Simulation summary

[LDA] tetragonal TiAl4 (I4/m): mean atomic volume = 15.5 Å3/atom
[r2SCAN] cubic NbCo4Al (F-43m), -1.5% uniaxial strain along [001]: calculated bandgap energy = 0.00 eV
[RS-DDH] LaNbS4 (C2/c): calculated bandgap energy = 1.06 eV
[MACE-MPA-0 (machine-learned potential)] tetragonal ordered Mg0.5Zn0.25Cd0.25Te (I-4): Voigt–Reuss–Hill shear modulus = 13.60 GPa, polycrystalline Young's modulus (Hill) = 36.27 GPa, elastic tensor component C11 = 46.87 GPa, elastic tensor component C12 = 30.59 GPa, elastic tensor component C13 = 31.04 GPa, elastic tensor component C33 = 46.98 GPa
[sX-LDA] CaAuSb (P63mc), -2.4% uniaxial strain along [1-100]: D(E) averaged from about 0.2 eV below to about 0.2 eV above E_F = 0.040 states/eV per atom
[PBEsol] orthorhombic CaGa2Se2Te2 (Cccm): formation enthalpy = -0.82 eV atom⁻¹
[AFQMC] zinc-blende BeSe (F-43m): cohesive energy = 4.086 eV atom⁻¹ [measured: cohesive energy 725 kJ/mol, or 3.76 eV per atom (heats of formation)]
[PBEsol] Pd3Si2 (R-3m), -1.2% biaxial strain in the (0001) plane (remark: without LO-TO splitting): top zone-centre optical mode = 392 cm^-1